Calculated properties

In2Al6AsPSb6 (space group Cm) was studied in SCAN+rVV10 (remark: doubtful: it includes the strain energy of another functional's geometry), where its formation energy referenced to the Pm phases of InAl3AsSb3 and InAl3PSb3 equals 0.124 meV/atom.